Computed values

We ran r²SCAN on the (101̄1) face of rhombohedral Ni₉Mg₂Y (space group R3̄m) (half a plane of Y termination above Ni) and found that its outer atoms move out from slab middle (Y) is -0.18 Å.
When a sulfur vacancy (V_S) in monoclinic Hf₂TeS₆ (space group C2/m) (atomic position 4i: 0.49, 0, 0.74) is calculated with r²SCAN+rVV10 with HSE06 band edges, the transition level above valence band (+2/0) is 0.62 eV, the transition level below conduction band (+2/0) is 1.13 eV, the transition level above valence band (0/-1) is 1.34 eV, the transition level below conduction band (0/-1) is 0.42 eV, the transition level above valence band (-1/-2) is 1.40 eV and the transition level below conduction band (-1/-2) is 0.35 eV.
We ran r²SCAN with HSE06 band edges on an interstitial lithium atom (Liᵢ) in Gd2S3-type Y₂O₃ (space group Pnma) (in the growth environment that most promotes this defect) and found that its formation energy with Fermi level at valence band top (charge +1) is -3.41 eV and its formation energy with Fermi level at valence band top (charge 0) is 0.85 eV.
When an iron dopant on a tantalum site (Fe_Ta) in tetragonal VTa₉O₂₅ (space group I4̄) (8g (0.12, 0.68, 1.0)) is calculated with r²SCAN with HSE06 band edges (remark: further charges may be stable), the unpaired electrons (charge +2) is 1, the unpaired electrons (charge 0) is 3, the unpaired electrons (charge -1) is 4, the unpaired electrons (charge -2) is 5 and the unpaired electrons (charge -3) is 4.
When a neutral phosphorus vacancy (V_P) in chalcopyrite MgGeP₂ (μ_P at the P-rich limit) is calculated with r²SCAN, the defect formation energy is 2.42 eV.
We ran r²SCAN with HSE06 band edges on a native silicon interstitial (Siᵢ) in sillimanite (Al₂SiO₅) (space group Pnma) and found that its transition level above valence band (-3/-4) is 6.97 eV and its transition level below conduction band (-3/-4) is 0.10 eV.
We ran HSE06 on a barium-on-bismuth antisite defect (Ba_Bi) in monoclinic Bi₂BaO₄ (space group C2/m) (atomic position 4i: 0.1, 0, 0.81) and found that its transition level above valence band (+1/0) is 1.10 eV, its transition level below conduction band (+1/0) is 2.62 eV, its transition level above valence band (0/-1) is 1.17 eV and its transition level below conduction band (0/-1) is 2.55 eV.
When the (021) surface of Rb2UF6 (space group Cmcm) (ending in F over Rb and 2 F, from the bulk band edges) is calculated with r²SCAN+U, the ionization potential is 4.55 eV.